r2SCAN with HSE06 band edges run on Ge2HfO6 (space group C2/c), interstitial oxygen (remark: further charges may be stable) finished: unpaired electron count at charge +2 = 2, unpaired electron count at charge +1 = 1, unpaired electron count at charge 0 = 0.00, unpaired electron count at charge -2 = 0.00
r2SCAN with HSE06 band edges run on N8O6P6Sr3 (space group P-3), vacancy on the strontium sublattice, site 2d at 1/3 2/3 0.12 finished: unpaired electron count at charge 0 = 0.00, unpaired electron count at charge -1 = 1, unpaired electron count at charge -2 = 0.00
r2SCAN with HSE06 band edges run on cation-ordered wurtzite N4WZn3, nitrogen antisite on the tungsten site finished: unpaired electron count at charge +3 = 0.00, unpaired electron count at charge +2 = 1, unpaired electron count at charge -1 = 0.00
r2SCAN+rVV10 with HSE06 band edges run on Cd3HgTe4 (space group P-43m), tellurium antisite on the cadmium site (remark: further charges may be stable) finished: unpaired electron count at charge +2 = 0.00, unpaired electron count at charge +1 = 1, unpaired electron count at charge 0 = 0.00, unpaired electron count at charge -2 = 0.00
r2SCAN with HSE06 band edges run on CsTa3O6(SeO3)2 (space group P-3m1), interstitial O (remark: further charges may be stable) finished: unpaired electron count at charge +2 = 0.00, unpaired electron count at charge +1 = 1, unpaired electron count at charge 0 = 0.00, unpaired electron count at charge -2 = 0.00
r2SCAN+rVV10 with HSE06 band edges run on Ba4TiSb4 (space group P42/nmc), Te on Sb's site finished: unpaired electron count at charge +1 = 0.00, unpaired electron count at charge 0 = 1
r2SCAN with HSE06 band edges run on BeNa2O4Si (space group P2_1/c), beryllium antisite on the silicon site (remark: further charges may be stable) finished: unpaired electron count at charge -1 = 1, unpaired electron count at charge -2 = 0.00
r2SCAN with HSE06 band edges run on Ba2DyO6Sb (space group Fm-3m), vacancy on the oxygen sublattice (remark: further charges may be stable) finished: unpaired electron count at charge +2 = 0.00, unpaired electron count at charge +1 = 1, unpaired electron count at charge 0 = 0.00
r2SCAN with HSE06 band edges run on CsH3Mg (space group R-3m), interstitial cesium (remark: further charges may be stable) finished: unpaired electron count at charge +1 = 0.00, unpaired electron count at charge 0 = 1
r2SCAN with HSE06 band edges run on GaO4V (space group C2/m), vacancy on the gallium sublattice (remark: further charges may be stable) finished: unpaired electron count at charge +3 = 0.00, unpaired electron count at charge +2 = 1, unpaired electron count at charge +1 = 2, unpaired electron count at charge -3 = 0.00
r2SCAN with HSE06 band edges run on cubic diamond (C), interstitial fluorine finished: unpaired electron count at charge +1 = 0.00, unpaired electron count at charge 0 = 1
r2SCAN+rVV10 with HSE06 band edges run on NaP15 (space group P-1), P vacancy, site 2i at 0.11 0.91 0.35 (remark: further charges may be stable) finished: unpaired electron count at charge +1 = 0.00, unpaired electron count at charge 0 = 1, unpaired electron count at charge -1 = 0.00
r2SCAN with HSE06 band edges run on monoclinic O2Zr, substitutional carbon impurity at the oxygen site, site 4e at 0.43 0.17 0.66 (remark: further charges may be stable) finished: unpaired electron count at charge +4 = 0.00, unpaired electron count at charge +3 = 1, unpaired electron count at charge +1 = 1, unpaired electron count at charge -1 = 1, unpaired electron count at charge -2 = 0.00
r2SCAN with HSE06 band edges run on Ba2CaF6 (space group Immm), substitutional lithium impurity at the calcium site (remark: further charges may be stable) finished: unpaired electron count at charge 0 = 1, unpaired electron count at charge -1 = 0.00
r2SCAN with HSE06 band edges run on Ba2Na2O2S4U (space group P-1), substitutional fluorine impurity at the oxygen site finished: unpaired electron count at charge +1 = 0.00, unpaired electron count at charge 0 = 1
r2SCAN with HSE06 band edges run on BaAl(BO3)F2 (space group P-62c), O vacancy (remark: further charges may be stable) finished: unpaired electron count at charge +2 = 0.00, unpaired electron count at charge 0 = 0.00, unpaired electron count at charge -1 = 1
r2SCAN with HSE06 band edges run on O2SrZn (space group Pnma), substitutional nitrogen impurity at the oxygen site, site 4c at 0.26 0.25 0.46 finished: unpaired electron count at charge +1 = 2, unpaired electron count at charge 0 = 1, unpaired electron count at charge -1 = 0.00
r2SCAN with HSE06 band edges run on O5Ta2 (space group Cm), interstitial oxygen (remark: further charges may be stable) finished: unpaired electron count at charge +3 = 1, unpaired electron count at charge +2 = 2, unpaired electron count at charge -2 = 0.00
r2SCAN+rVV10 with HSE06 band edges run on anorpiment (As2S3) (space group P-1), Se on As's site, site 2i at 0.06 0.14 0.33 finished: unpaired electron count at charge +1 = 0.00, unpaired electron count at charge 0 = 1, unpaired electron count at charge -1 = 0.00
r2SCAN with HSE06 band edges run on monoclinic Ga2O3, interstitial oxygen (remark: further charges may be stable) finished: unpaired electron count at charge +3 = 1, unpaired electron count at charge +1 = 1, unpaired electron count at charge 0 = 0.00, unpaired electron count at charge -1 = 1, unpaired electron count at charge -2 = 0.00
r2SCAN with HSE06 band edges run on KSc2F7 (space group Cmmm), interstitial K (remark: further charges may be stable) finished: unpaired electron count at charge +1 = 0.00, unpaired electron count at charge 0 = 1
r2SCAN+rVV10 with HSE06 band edges run on wurtzite MgSe, substitutional vanadium impurity at the magnesium site finished: unpaired electron count at charge +2 = 1, unpaired electron count at charge +1 = 2, unpaired electron count at charge 0 = 3
r2SCAN with HSE06 band edges run on 3C-CSi, interstitial boron (remark: further charges may be stable) finished: unpaired electron count at charge +3 = 0.00, unpaired electron count at charge +2 = 1, unpaired electron count at charge +1 = 0.00
r2SCAN with HSE06 band edges run on Lu2O3 (space group Ia-3), F on O's site (remark: further charges may be stable) finished: unpaired electron count at charge +1 = 0.00, unpaired electron count at charge 0 = 1